Computed values

Calculations on the N–Ba complex (N_O–Ba_Hf) in monoclinic hafnium dioxide (P21/c) (charge -1, on the O site with 3 Hf at 2.04 to 2.14 Å, atom: Ba with 8 O at 2.38 to 3.33 Å and 1 N at 2.66 Å, part of the defect) with r2SCAN ΔSCF (remark: such values missed their lab check, which had only other elements) yield a Ba 3d core-level binding energy shift relative to substitutional Ba on the Hf site in charge state -2 of 1.28 eV, an initial-state Ba 3d binding-energy shift with respect to the Ba_Hf defect with charge -2 of 1.31 eV and a final-state screening term in ΔE_B(Ba 3d) relative to Ba_Hf(q = -2) of -0.03 eV.